DFT results

- tetragonal Ge2MnNa2Se6 (space group I4/mcm, #140): r²SCAN+rVV10 ⟨V_Bader⟩(Na) 10.8 Å^3, ⟨V_Bader⟩(Mn) 15.0 Å^3, ⟨V_Bader⟩(Ge) 14.9 Å^3, ⟨V_Bader⟩(Se) 35.8 Å^3
- hexagonal CuRbTe (space group P-6m2, #187): r²SCAN+rVV10 shifted to the HSE06 gap zero-frequency electronic refractive index 2.45, optical dielectric constant 6.03, n(589 nm) 2.74, long-wavelength birefringence 0.536, optical anisotropy Δn (589 nm) 0.799, threshold energy for direct absorption of 1 per micrometer 1.67 eV